* aqueous-phase scission of the zirconium–oxygen bond in Zr(OH)F2-OZr(OH)3 (a molecular model for ZrO2) by HCl, 3 additional explicit water molecules, 1 M preassociated etchant, incoming ligand binds to the metal first: PBE0-D3(BJ)/SMD//B3LYP-D4 (remark: this method missed its lab check; the metal has fewer neighbors than in many solids, so may react far more easily than its film; the metal may hold too few waters; ωB97M-V's barriers on metals are below measured ones; forms with a further bridge, which can be much lower, were left out) Gibbs energy barrier at 25 °C (largest rise from the reactants or any minimum reached first) 46.5 kJ/mol, log10 of the Eyring rate per bond in s⁻¹ (25 °C, 1 mol/L of preassociated etchant) 4.6
* cubic MgO (space group Fm-3m), interstitial sulfur diffusion, path: the lowest for long-range travel within one plane, charge +2: HSE06 (remark: not checked against measurements) migration barrier 0.62 eV
* the reaction POF3* → PF3* + O* on Pt(111): harmonic transition-state theory on RPBE//rev-vdW-DF2 (remark: the barrier may be too low, as DFT didn't follow the whole path; the reactant is unbound in this method, so this means little) log10 of the forward rate constant in s⁻¹ (200 °C) -0.9, log10 of the forward rate constant in s⁻¹ (300 °C) 1.2, log10 of the forward rate constant in s⁻¹ (400 °C) 2.7
* the aqueous cleavage of the Si-O bond of SiF3-OSi(OH)3 (a cluster model of SiO2) by F⁻, 1 further explicit water, etchant at 1 mol/L, associative path: ωB97M-V/C-PCM//B3LYP-D4 (remark: this method missed its lab check; the change with temperature is unreliable; with so few waters the barrier may be far off) log10 of the Eyring rate per bond in s⁻¹ (80 °C, 1 mol/L of etchant) 2.2
* N/Nb(110) with 13.0 N atoms nm⁻² adsorbed on the originally clean surface, reaction 1/2 N2(g) → N(surface), surface unit cell of 0.92 nm²: RPBE//r2SCAN+rVV10 (remark: r2SCAN+rVV10 missed its lab check; a rebuilt layer, which a real surface needn't reach) mean reaction energy (from zero up to this coverage) -2.06 eV, mean reaction energy (from 9.8 per nm² up to this coverage) -1.94 eV
* A-type La2O3, chromium at the lanthanum position, charge -2, spin 5/2, about C1 symmetry, nucleus: La with 8 O at 2.35 to 2.92 Å, 5.52 Å from the atom with the most spin: PBEsol on HSE06 geometries (remark: hardly checked against measurements for such a metal; this charge is never the stable one; the ground state is unsure; the isotropic part lacks core polarization) isotropic ¹³⁹La hyperfine coupling a 2.96 MHz, axial ¹³⁹La hyperfine coupling b (A∥ = a + 2b) 0.31 MHz
* HfZrO4 (space group Pc), defect pair of silicon at the hafnium position and carbon at the oxygen position, polar orthorhombic phase, Hf and Zr in alternate (001) planes, charge +1, spin 1/2, on the O site with 2 Hf and 1 Zr at a mean 2.11 Å, about C1 symmetry, nucleus: O with 1 C at 1.44 Å, 1 Hf at 2.13 Å and 2 Zr at 2.26 to 2.87 Å, 1.44 Å from the atom with the most spin: r2SCAN on HSE06 geometries quadrupole coupling eQVzz/h of ¹⁷O -7.64 MHz, net spin on the atom (in its Voronoi cell) 0.078 electrons
* single-layer MoS2, one impact of a neutral 5 eV F atom, incident along the normal, aimed at a point 0.1 Å from the highest Mo atom, on a line that passes 1.77 Å from S at the top and 1.80 Å from S at the top, slab at 0 K: RPBE on r2SCAN geometries (remark: not checked against measurements; one trajectory, not a mean) lasting energy change (of the relaxed slab holding the F and whatever left it, at rest, over the untouched slab and the free projectile) -1.32 eV
* surface step Ru(acac)2(CO)2* → Ru(CH3C(O)CHC(CH2)O)(acac)(CO)2* + H* on a slab of Ru(10-15) carrying 10.6 preadsorbed B atoms per nm², 1.69 nm² cell, acac: acetylacetonate: RPBE//rev-vdW-DF2 (remark: the search may have missed a lower arrangement of the layer) energy of the transition state relative to the gas-phase reactant 0.61 eV
* monoclinic InGaZnO4 (space group P2/m), defect pair of interstitial hydrogen and nitrogen at the oxygen position, cation-ordered structure, O site coordinated by 2 Ga + 2 Zn, average distance 2.03 Å, total magnetic moment 1 μB for q = +1 and 0 μB for q = 0, metastable configuration for q = 0: r2SCAN (remark: one charge is never the lowest (negative U); the pair isn't bound at some charges; from an extrapolated curve; such values missed their lab check) relaxation energy (charge +1, from the geometry of charge 0) 0.79 eV, Huang Rhys factor (charge +1, from the geometry of charge 0) 30
* Ti at the Cu(111)/Mo(110) coincidence interface, 1 solute per 1.11 nm², 10:8 surface unit cell match, twist angle 5.3°, Mo strain 0.3% and -1.7%: r2SCAN (remark: not checked against measurements; an idealized interface, with no sites tried inside the Mo) segregation energy from a substitutional site in bulk Cu (negative if bound) (most stable site) -0.56 eV
* GaN(0001) carrying 0.75 F per outermost Ga atom, with 3.8 N/nm² each replaced by 3 F, surface unit cell of 1.05 nm²: r2SCAN+rVV10 (remark: a rebuilt layer, which a real surface needn't reach; from a provisional projection; the polar slab has an unscreened field) mean ICOHP of the intact back bonds to F, N before the modification (surface Ga bonded to 1 F of the added atoms) -5.13 eV, mean ICOHP of the intact back bonds to F, N after the modification (surface Ga bonded to 1 F of the added atoms) -5.52 eV
* β-Si3N4(10-10) with 4.5 × 10¹⁴ NH2/cm² and 4.5 × 10¹⁴ NH/cm², etch step (*N)3Si(NH2) + HF(g) → (*N)2SiF(NH2) + *NH (HF breaking the Si-N back bond), 1.32 nm² supercell: HSE06-D3(BJ)//r2SCAN+rVV10 with a ωB97M-V cluster correction (remark: r2SCAN+rVV10 missed its lab check on barriers; a higher saddle may lie on the way) activation barrier (from the adsorbed state) 1.83 eV, transition-state energy (relative to the separated reactants) 0.99 eV, reverse barrier 1.44 eV
* amorphous In-Zn oxide (In:Zn = 5:1), O atom (neighbours Zn at 2.00 Å (which has 4 O), In at 2.14 Å (5 O), In at 2.19 Å (5 O), In at 2.23 Å (7 O)), defect-free, quenched sample 3: LAK ΔSCF on r2SCAN geometries (remark: not checked against measurements; a learned potential made the glass) core-level O 1s binding-energy shift (relative to its element's mean in the defect-free film) -0.12 eV
* cubic GaAs (space group F-43m), Si substituting for Ga at an undissociated screw dislocation, Burgers vector 1/2⟨110⟩, line along ⟨110⟩, core structure: glide set, reconstructed with a double period, one defect per 16.0 Å of line: HSE06 on r2SCAN geometries (remark: the same calculation in r2SCAN missed its lab check in Si) binding energy to the dislocation (positive if they attract, Fermi level at mid-gap, charge 0 at the core and +1 in the bulk) 0.22 eV, binding energy to the dislocation (positive if they attract, charge +1) 0.19 eV
* OH adsorbed on a MnP-type RhSi(011) slab (axes b < a < c), Si-terminated and precovered with 12.6 Si per nm², 1.58 nm² surface supercell: rev-vdW-DF2 (remark: the surface itself rearranges; the layer rearranges into a higher form than its reference, and a lower one may exist; the search may have missed a lower arrangement of the layer) shortest bond from adsorbate O to surface Si 1.68 Å, O-H bond length within the adsorbate 0.98 Å
* short-circuited Ru(0001)/ZrO2(111)/Ru(0001) capacitor with a polar Pca2_1 film, 6 cation planes thick, hcp Ru strained to fit the film, abrupt single-domain model, polarization counted from cubic fluorite, with 1 O added for each outermost cation at its top interface, polarized away from the top interface: PBEsol on r2SCAN+rVV10 geometries (remark: not checked against measurements) out-of-plane electric field in the film (negative if it opposes the polarization) -2.9 MV/cm
* reaction of Si(CH3)2(NH2)–NHSiH3 (model compound for SiCN) with H3PO4 and the H3O⁺ ion that cleaves the Si–N linkage in water, 1 M pre-complexed etchant, +3 explicit H2O, associative route, alternative to the lowest route found: r2SCAN-D4/SMD//B3LYP-D4 (remark: this method missed its lab check; rough, as a constrained structure stands in for a saddle; ωB97M-V's Si-N barriers are far below those from measured etch rates) Gibbs energy barrier at 25 °C (largest rise from the reactants or any minimum reached first) 38.7 kJ/mol
* monoclinic Ga2O3, cerium at the gallium position, octahedrally coordinated Ga site, q = +1, defect density 1e20 cm⁻³, without phonon-carrier scattering, orientation-averaged: PBEsol (partly with r2SCAN force constants) + T-matrix and Boltzmann transport (remark: the same calculation in r2SCAN missed its lab check on dopants that give free carriers; the defect's scattering is probably a little low) lattice thermal conductivity at 300 K (free paths limited by boundaries to 20 nm) 4.85 W/(m K), lattice thermal conductivity at 300 K (free paths limited by boundaries to 100 nm) 7.05 W/(m K), lattice thermal conductivity at 300 K (free paths limited by boundaries to 1000 nm) 9.84 W/(m K)
* gas-phase ligand exchange Rh(acac)(cod) + SiH2Cl2 → RhH(cod) + SiHCl2OC(CH3)(CHC(CH3)(O)), acac: acetylacetonate, cod: 1,5-cyclooctadiene: ωB97M-V//ωB97X-D3(BJ) (remark: not checked against measurements) reaction enthalpy at 298 K 102.8 kJ/mol, Gibbs energy of reaction at 100 °C and 1 bar 94.6 kJ/mol, Gibbs energy of reaction at 200 °C and 1 bar 92.0 kJ/mol, Gibbs energy of reaction at 300 °C and 1 bar 89.3 kJ/mol, Gibbs energy of reaction at 400 °C and 1 bar 86.5 kJ/mol
* amorphous In-Ga oxide (In:Ga = 1:2), O atom (bonded to 1 In and 3 Ga at 1.90 to 2.24 Å), defect-free, quenched sample 3: HSE06 on r2SCAN geometries (remark: such values missed their lab check; a learned potential made the glass) quadrupole coupling C_Q of ¹⁷O 1.64 MHz
* bare monoclinic HfO2(001), ordered monolayer of the sulfonic acid C6H6O3S (R-SO3H → RSO3* + H*, R = phenyl, H* on a surface anion), 2.53 molecules per nm², 2 per cell: rev-vdW-DF2 (remark: this kind of calculation missed its lab check; such changes were mostly too negative; the surface may rebuild to a lower form; includes a rearrangement of the surface) change in work function on coating (the step in the vacuum level, with no band bending) -0.93 eV
* wurtzite AlN(0001) capacitor with short-circuited Pt(111) electrodes, 8 cation planes thick, fcc Pt strained to fit the film, abrupt single-domain model, with 1 N added for each outermost cation at its top interface, polarized away from the top interface: LDA on r2SCAN+rVV10 geometries (remark: not checked against measurements; an electrode reconstructed; an electrode reconstructed in the reference capacitor) shift of the top interface's electron barrier from the stoichiometric interface's 0.49 eV
* phosphorus-doped oxide (PSG) with 1 P per 8 Si (Si32P4O74 cell), reaction Si-O + H2S → Si-SH + H-O of one molecule with one Si-O bond, local geometry of one site selected for a low transition state: Si–O 1.62 Å, Si–O–Si 132°, 4 O nearest neighbours at the attacked Si, 2 Si at the leaving O: r2SCAN+rVV10 (remark: barely checked against measurements; the glass is a bond-switching model; probably about 0.2 eV too low, to judge by coupled cluster on molecules) transition-state energy (relative to the free gas and the empty glass) 1.15 eV, activation barrier (from the molecule's lowest state beside the bond) 1.38 eV